DFT results

tetragonal Rh$_3$ZnGa$_2$ (P4/mmm) was studied in r2SCAN, where its ε$_2$ at 3 eV excluding the intraband (Drude) term equals 13 and its ε$_2$ at 5 eV excluding the intraband (Drude) term equals 4.5.
Within r2SCAN, tetragonal YZn$_8$ (I4/mmm) is found to have an ε$_2$ at 3 eV excluding the intraband (Drude) term of 14 and an ε$_2$ at 5 eV excluding the intraband (Drude) term of 4.6.
Y4Te2SeS (P2/m) was studied in r2SCAN+rVV10, where its ε$_2$ at 0.5 eV excluding the intraband (Drude) term equals 73, its ε$_2$ at 0.75 eV excluding the intraband (Drude) term equals 29, its ε$_2$ at 1 eV excluding the intraband (Drude) term equals 15, its ε$_2$ at 1.25 eV excluding the intraband (Drude) term equals 11, its ε$_2$ at 1.5 eV excluding the intraband (Drude) term equals 12 and its ε$_2$ at 2 eV excluding the intraband (Drude) term equals 10.
Within r2SCAN, orthorhombic Ta$_5$V (Cmcm) is found to have an ε$_2$ at 0.5 eV excluding the intraband (Drude) term of 64, an ε$_2$ at 0.75 eV excluding the intraband (Drude) term of 50, an ε$_2$ at 1 eV excluding the intraband (Drude) term of 45, an ε$_2$ at 1.25 eV excluding the intraband (Drude) term of 41, an ε$_2$ at 1.5 eV excluding the intraband (Drude) term of 40 and an ε$_2$ at 2 eV excluding the intraband (Drude) term of 34.
Within r2SCAN+rVV10, orthorhombic Ba$_2$ZnN (Pnma) is found to have an ε$_2$ at 3 eV excluding the intraband (Drude) term of 4.9 and an ε$_2$ at 5 eV excluding the intraband (Drude) term of 5.8.
Within r2SCAN, monoclinic Sc$_6$GeC$_2$S$_3$ (C2/m) is found to have an ε$_2$ at 0.5 eV excluding the intraband (Drude) term of 7.4, an ε$_2$ at 0.75 eV excluding the intraband (Drude) term of 7.2, an ε$_2$ at 1 eV excluding the intraband (Drude) term of 8.7, an ε$_2$ at 1.25 eV excluding the intraband (Drude) term of 10, an ε$_2$ at 1.5 eV excluding the intraband (Drude) term of 10 and an ε$_2$ at 2 eV excluding the intraband (Drude) term of 10.
rhombohedral Sr$_2$CaZn$_9$ (R$\bar{3}$m) was studied in r2SCAN, where its ε$_2$ at 0.5 eV excluding the intraband (Drude) term equals 140, its ε$_2$ at 0.75 eV excluding the intraband (Drude) term equals 82, its ε$_2$ at 1 eV excluding the intraband (Drude) term equals 45, its ε$_2$ at 1.25 eV excluding the intraband (Drude) term equals 35, its ε$_2$ at 1.5 eV excluding the intraband (Drude) term equals 23 and its ε$_2$ at 2 eV excluding the intraband (Drude) term equals 10.
CaRh2Sb2 (C2/m) was studied in r2SCAN, where its ε$_2$ at 3 eV excluding the intraband (Drude) term equals 10 and its ε$_2$ at 5 eV excluding the intraband (Drude) term equals 6.7.